{"formula": "tetragonal Cs₂NpO₄ (dicesium neptunate)", "sg": "I4/mmm", "xc": "r²SCAN+U", "density [g/cm³]": 6.57, "energy above competing phases [meV/atom]": -101}
{"formula": "tetragonal AlAu₂Pd₆", "sg": "P4₂/mnm", "xc": "r2SCAN", "volume [Å³/atom]": 15.3}
{"formula": "hexagonal Au₂Sn₃", "sg": "P6₃/mmc", "xc": "r²SCAN+rVV10", "bulk modulus [GPa]": 84}
{"formula": "AgPF6", "sg": "Fm-3m", "xc": "r²SCAN+rVV10", "density [g/cm³]": 3.18, "energy above competing phases [meV/atom]": 60, "cohesive energy [eV/atom]": 3.90}
{"formula": "monoclinic AsBeGeP", "sg": "Cc", "xc": "HSE06", "computed least direct gap [eV]": 1.73}
{"formula": "orthorhombic Pt₃Sc₂Si₅(101) surface", "sg": "Ibam", "xc": "RPBE", "adsorption energy of C by RPBE [eV]": 2.61}
{"formula": "hexagonal Ag₂Ba", "sg": "P6/mmm", "xc": "r2SCAN", "formation energy [eV/atom]": -0.28}
{"formula": "La2Pd2Pb", "sg": "P4/mbm", "case": "(211) surface", "xc": "r2SCAN", "work function [eV]": 3.24}
{"formula": "BaPb2Cl6", "sg": "P-31m", "xc": "HSE06", "computed band gap [eV]": 4.56}
{"formula": "ferroelectric lithium metaniobate", "xc": "r2SCAN", "mean linear thermal expansion at 300 K in the full quasi-harmonic approximation by r2SCAN [10⁻⁶/K]": 14.0, "share of the positive part of the expansion at 300 K that modes with a negative Grüneisen parameter cancel, by r2SCAN [%]": 0.00, "lowest thermal expansion in any direction at 300 K by r2SCAN [10⁻⁶/K]": 6.0, "highest thermal expansion in any direction at 300 K by r2SCAN [10⁻⁶/K]": 16.5, "experiment": "linear thermal expansion coefficient = 10 10⁻⁶/K (273 to 673 K, mean linear coefficient)"}
{"formula": "monoclinic B₆La₄O₁₅", "sg": "C2/c", "case": "neutral point defect V(O), under oxygen-rich conditions", "xc": "r2SCAN", "formation energy [eV]": 6.35}
{"formula": "body-centered tetragonal lithium boronitride", "xc": "r2SCAN", "bulk modulus [GPa]": 74}
{"formula": "rhombohedral BiScO₃ (bismuth scandium oxide)", "sg": "R3c", "xc": "r2SCAN", "formation energy [eV/atom]": -2.54}
{"formula": "monoclinic C₇F₈GeN₈S₈Sn₈", "sg": "Cm", "xc": "HSE06+D3", "volume [Å³/atom]": 19.6}
{"formula": "cubic C₂₇Si₂₆Zr(110) surface", "sg": "F4̄3m", "xc": "r2SCAN", "surface energy [J/m2]": 2.98}
{"formula": "MnCo4Ga3", "sg": "Fmm2", "case": "(001) surface, slab: large", "xc": "RPBE", "adsorption energy of C by RPBE [eV]": 1.689, "adsorption energy of CH3 by RPBE [eV]": 0.67, "adsorption energy of C less that of CH3 by RPBE [eV]": 1.02}
{"formula": "IrVO5", "sg": "Pnma", "xc": "r²SCAN+U", "density [g/cm³]": 5.01, "energy above competing phases [meV/atom]": 73, "states at Fermi level [per eV per atom]": 0.15}
{"formula": "rhombohedral As₂Ge₃Te₆", "sg": "R3̄m", "xc": "r²SCAN+rVV10", "net magnetic moment [μB/atom]": 0.00}
{"formula": "tetragonal Br₅InSn₂", "sg": "I4/mcm", "xc": "r²SCAN+rVV10", "volume [Å³/atom]": 30.4}
{"formula": "orthorhombic BeO₃Zn₂", "sg": "Cmc2₁", "xc": "HSE06", "volume [Å³/atom]": 9.9}
{"formula": "Y6Co2Hg", "sg": "Immm", "case": "(010) surface", "xc": "r2SCAN", "remark": "perhaps lowered by a distortion", "surface energy [J/m2]": 1.08}
{"formula": "monoclinic Ba₆F₂₆Zn₇", "sg": "C2/m", "xc": "r²SCAN+rVV10", "density [g/cm³]": 5.47, "energy above competing phases [meV/atom]": -1, "cohesive energy [eV/atom]": 4.63}
{"formula": "rhombohedral PtS₂ (platinum disulphide)", "sg": "R3̄m", "xc": "HSE06", "computed band gap [eV]": 1.80, "experiment": "PtS2 (P-3m1): band gap = 0.95 eV (layer-type structure)"}
{"formula": "monoclinic Na₄S₈Sn₃", "sg": "C2/c", "xc": "r2SCAN", "bulk modulus [GPa]": 31}
{"formula": "HfTi4N4", "sg": "I4/m", "xc": "PBEsol", "net magnetic moment [μB/atom]": 0.00}
{"formula": "In15RhSe16S8", "sg": "P1", "xc": "r²SCAN+rVV10", "net magnetic moment [μB/atom]": 0.00}
{"formula": "tetragonal FN₂Ti₂", "sg": "I4/mmm", "xc": "r2SCAN", "density [g/cm³]": 4.51, "energy above competing phases [meV/atom]": -27, "cohesive energy [eV/atom]": 6.29, "states at Fermi level [per eV per atom]": 0.39}
{"formula": "orthorhombic Ba₃Bi₃Sc", "sg": "Cmce", "case": "vanadium dopant on a Sc site", "xc": "r²SCAN+rVV10, against HSE06's band edges", "defect's donor level, below the conduction-band bottom [eV]": 1.02, "defect's acceptor level, above the valence-band top [eV]": 0.76, "defect's deepest level, from the nearer band edge [eV]": 0.48}
{"formula": "cubic HOSm", "sg": "F4̄3m", "case": "neutral point defect V(O), under oxygen-rich conditions", "xc": "r2SCAN", "formation energy [eV]": 6.66}
{"formula": "monoclinic F₅ScSr(111) surface", "sg": "C2/c", "xc": "r2SCAN", "ionization energy [eV]": 8.93}
{"formula": "monoclinic AlTaO₄ (aluminum orthotantalate)", "sg": "C2/m", "xc": "r2SCAN", "elongation of the equilibrium shape": 1.04, "flatness of the equilibrium shape": 1.09, "share of the equilibrium shape on its main form of face [%]": 33, "mean surface energy of the equilibrium shape [J/m²]": 1.01, "formation energy of a 5 nm particle [eV per atom]": -3.097, "sphericity of the equilibrium shape": 0.853}
{"formula": "In3GaO6", "sg": "Ia-3", "xc": "r2SCAN", "formation energy [eV/atom]": -1.87}